Simulation summary

At the BLYP level, ZnSc2O [R-3m] shows a V/N of 16.1 Å³ per atom.
According to MACE-MPA-0 (machine-learned potential), FeRu3 [Pmm2] (remark: without LO-TO splitting) has an ω_max(Γ) of 189 cm-1.
According to HSE06 hybrid DFT, FeSbSe [P2_1/c] (biaxially strained by -2.4% in the (001) plane) has a theoretical band-gap energy of 1.27 eV.
According to GGA-PBEsol, NaPb2GaO4 [I-42m] (remark: doubtful: the cell is unstable against strain in DFT) has a c11 of 83.00 GPa, a c12 of 63.04 GPa, a c13 of 57.99 GPa, a c33 of 54.70 GPa and a c44 of -44.84 GPa.
At the r2SCAN meta-GGA level, Ba3SrGe2O6 [P-3m1] (biaxially strained by +1% in the (10-10) plane) shows an orientationally averaged effective hole mass (harmonic average) of 1.028 m_e, a strain-induced change in total energy of 1.175 meV/atom and a mean in-plane normal stress in the tension-positive convention of 1.027 GPa.
At the rVV10 level, Li4H16As3PC4O12 [P1] (remark: doubtful: the cell isn't fully relaxed) shows a V/N of 10.4 Å³ per atom.
At the r2SCAN+D3(BJ) level, C4H10N2O2 [Pnma] (-0.8% biaxial strain in the (100) plane) shows an average electron effective mass of 2.11 m_e.
When unstrained Cu2GeSe3 (Imm2) is measured, the band gap is 0.78 eV (direct). At the GGA-PBEsol level, Cu2GeSe3 [Cmc2_1] (-1.5% (010) biaxial strain, out-of-plane dimension fixed) (remark: doubtful: the gap is so narrow that the bands may be crossed or inverted) shows a theoretical band-gap energy of 0.10 eV.